First-principles data

According to SCAN, hexagonal palladium platinum germanide (PdPtGe) (#186) (+2.4% biaxial strain in the (0001) plane) has a density of states within about 0.2 eV of the Fermi level of 0.368 states/eV per atom. At the r2SCAN+D3(BJ) level, monoclinic C7H10O5 (#4) (at 3 GPa) shows a lattice constant a of 4.879 Å, a lattice constant b of 7.397 Å, a lattice constant c of 9.225 Å, a density of 1.742 g/cm³, a mean distance to the nearest neighbour of 1.142 Å and a shortest distance from O to its first shell of neighbours of 0.990 Å. At the r2SCAN+rVV10 level, trigonal Ge3S2Te4 (#156) (at 3 GPa) shows a density of states within about 0.2 eV of the Fermi level of 0.559 states/eV per atom. At the rVV10 level, C15H7Cl2N4O2 (P21/c) (at 0.5 GPa) (remark: doubtful: the gap is so narrow that the bands may be inverted) shows a hole mass (harmonic mean over directions) of 0.905 m_e.